First-principles data

Q: What does HSE06 on r2SCAN+rVV10 geometries give for rock salt ZnO with Hf on 2.08% of the cation sites and compensating vacancies on 2.08% of the cation sites (stress-free, one quasi-random Zn46HfO48 cell) (remark: not checked against measurements)?
A: The highest filled level relative to the wurtzite phase's (aligned at the anions) is -0.24 eV and the lowest empty level relative to the wurtzite phase's (aligned at the anions) is 0.23 eV.